Calculated properties

When F in an interstitial position in InAs (q = -1) is calculated with HSE06, the interatomic separation r(F-In) for the 4 In atoms closest to F is 2.46 Å, the k_stretch(F–In) for the 4 nearest In atoms is -0.2 eV/Å², the interatomic separation r(F-As) for the 6 As atoms closest to F is 3.13 Å and the k_stretch(F–As) for the 6 nearest As atoms is 1.2 eV/Å².
We ran HSE06 on r2SCAN geometries on an O atom (bonded to 4 Zn; 3.95 Å from the defect) at an O vacancy (charge +2; the missing O was bonded to 2 In, 1 Ga and 1 Zn; nearest metals In at 2.0 Å, Zn at 2.1 Å, Ga at 2.3 Å, In at 2.8 Å and In at 2.8 Å) in amorphous InGaZnO4 (cooled at 3 K/ps) (remark: such values missed their lab check; a learned potential made the glass; includes a lasting rearrangement of the glass) and found that its ¹⁷O quadrupolar coupling constant C_Q is 1.45 MHz.
When the reaction Ru(chd)(CO)3 → RuC9H8O3(NH2)* (in which the surface's Si-N bond parts, with what it took from the surface in brackets; Ru(chd)(CO)3 = tricarbonyl(1,3-cyclohexadiene)ruthenium) at a full inhibitor layer of acetylacetone (enol) (bound by Hacac + NH2* → C5H7O2* + NH3; 3.4 per nm²), less one molecule per cell, on a-Si3N4 with 4.3 NH2/nm² and 4.3 NH/nm² (1.16 nm² slab cell, gas phase at 10 Pa) is calculated with transition-state theory on optB88-vdW//r2SCAN+rVV10 (remark: not checked against measurements; a lower path may exist; its edge-sharing tetrahedra may be unusually reactive; one patch of a glass that a learned potential made; the product can fall back, so it assumes a further step that takes 1 s; the slab has a lower form; with estimated vibrations), the log10 of the net rate per site in s⁻¹ at 150 °C, ignoring competing reactions is -18.2, the log10 of the net rate per site in s⁻¹ at 250 °C, ignoring competing reactions is -17.8 and the log10 of the net rate per site in s⁻¹ at 350 °C, ignoring competing reactions is -17.5.
When gaseous Nb(NH2) (name: amidoniobium) is calculated with B2GP-PLYP-D3(BJ)//ωB97X-D3(BJ) (remark: the triplet is spin-contaminated, so the true gap may differ much), the electronic energy of the S = 1 state relative to the S = 2 state is 0.43 eV.
When an ordered monolayer of the alcohol C8H18O (R-OH → RO* + H*, R = octyl, H* on a surface anion) on bare anatase TiO2(101) (3.45 molecules per nm², 2 per cell) is calculated with optB88-vdW on rev-vdW-DF2 geometries (remark: not checked against measurements; protons moved, so the layer isn't quite the equation's product), the grafting energy per molecule from the vapour onto the ungrafted surface (favourable when negative) is -1.81 eV.
We ran r2SCAN on r2SCAN+rVV10 geometries on the reaction Si-O + HF → Si-F + H-O of one molecule with one Si-O bond in amorphous Zn2SiO4 (at one 1.65 Å bond picked as typical, with the attacked Si bonded to 4 O, and the leaving O to 1 Si and 2 Zn at angles of 117° and 134° to the bond) (remark: the same calculation in r2SCAN+rVV10 missed its lab check on reaction energies; a learned potential made the glass; other bonds change too; the search is unsure in glasses with a metal) and found that its ΔEr with respect to the isolated gas molecule and the empty glass host (exothermic if < 0) is 0.04 eV.
We ran r2SCAN + T-matrix and Boltzmann transport on an Ir atom occupying an Al lattice site in α-Al2O3 [R-3c] (uncharged defects, concentration 1×10^20 cm^-3) (remark: this method missed its lab check) and found that its lattice thermal conductivity perpendicular to the c axis at room temperature is 25.4 W/(m K) and its phonon thermal conductivity parallel to the c-axis at room temperature is 26.1 W/(m K).
When a shorted capacitor of polar (Pca21) Hf0.5Zr0.5O2 (111) between Ti(0001) electrodes (6 cation planes thick, ordered alloy, hcp Ti strained to fit the film, abrupt single-domain model, polarization counted from cubic fluorite, at the interface that the polarization points away from) is calculated with r2SCAN+rVV10 (remark: not checked against measurements; the electrode is strained by up to 7.9%; an electrode reconstructed), the distance between the film's outermost cation plane and the first electrode plane is 2.98 Å, the first-layer buckling of the electrode is 1.64 Å, the total Bader charge in the interface-side half of the electrode slab is 4.20 e/nm², the Bader atomic charge averaged over the film's outermost O atoms is -1.38 e and the greatest out-of-plane protrusion of the film's O atoms past its interfacial cation layer is 1.49 Å.
When Gd,F-codoped monoclinic ZrO2 (P21/c) with Gd on 3.12% of cation sites and F on 1.56% of anion sites (zero pressure, one Zr31GdO63F SQS) is calculated with r2SCAN+rVV10, the ⟨Z*⟩ of Gd is 4.00 e, the ⟨Z*⟩ of Zr is 5.29 e, the ⟨Z*⟩ of O is -2.64 e and the ⟨Z*⟩ of F is -1.55 e.
When an O vacancy in a stack of orthorhombic Hf0.5Zr0.5O2 between W(001) electrodes (2.0 angstrom from the electrode's outer atomic plane at interface no. 1, bonding partners 2 Hf and 1 W, 7.5×10¹³ per square centimetre) is calculated with LAK (remark: one site in one model; not checked against measurements), the formation energy at the Fermi energy of the electrode, using the O2 molecule as the chemical potential reference is 5.70 eV, the energy cost of moving oxygen from this site to an interstitial site deep in the electrode (negative when favourable) is 5.70 eV and the energy change on moving this site's O atom to the closer interface (negative if energetically favorable) is 0.94 eV.
We ran ωB97M-V//PBE0-D3(BJ) on the gas-phase reaction [Ti(CF3)4]2 → 2 Ti(CF3)4 (remark: not checked against measurements; the functionals disagree widely; a species has a lower, rearranged form) and found that its 298 K dissociation enthalpy is 226.5 kJ/mol, its reaction free energy at 298 K and 1 bar is 123 kJ/mol, its reaction free energy at 500 K and 1 bar is 68 kJ/mol and its reaction free energy at 700 K and 1 bar is 20 kJ/mol.
We ran a collision-limit estimate on ωB97M-V//PBE0-D3(BJ) with Lindemann falloff on the gas-phase reaction Nb((CH3)3CN)(N(CH3)2)3 → Nb(CH3C(CH3)N)(N(CH3)2)3 + CH3 (remark: not checked against measurements) and found that its log10 of the upper limit to the rate constant in s⁻¹ at 300 °C in 100 Pa of N2 is -5.6.